Simulation summary

Formula  Space group  Functional  Remark  net magnetic moment μ [μB/atom]
A15 Cr3Ge  -  DFT-PBE  -  0.00
BaS2O7  P1, triclinic  DFT-HSE06  -  0.00
(PCl3)(P4O9)  R3m, rhombohedral  r2SCAN+D4  -  0.00
Tm2Yb5O8  R-3m, rhombohedral  DFT-r2SCAN  4f moments left out  0.00
Cs4Co4O9  P1, triclinic  r2SCAN+U  -  0.00
rock-salt CoO  Fm-3m  r2SCAN+rVV10  -  0.00
FeGa2S4  I-42m, tetragonal  r2SCAN+rVV10  -  0.00
KNi2GeP  P2_1/m, monoclinic  DFT-r2SCAN  -  0.00